First-principles data

We ran r²SCAN+U+rVV10 on K₂TiF₆ (space group P-3m1, no. 164) and found that its smallest splitting between the lowest and next conduction bands near the conduction band minimum is 0.00 eV, its lightest principal electron mass is 23.41 m0, its electron effective mass in the heaviest direction is 42.35 m0, its absolute CBM offset between spin channels is 0.00 eV, its interband spacing to the next-higher band at the electron band edge is 0.06 eV and its minimum splitting between the top two valence bands near the VBM is 0.00 eV.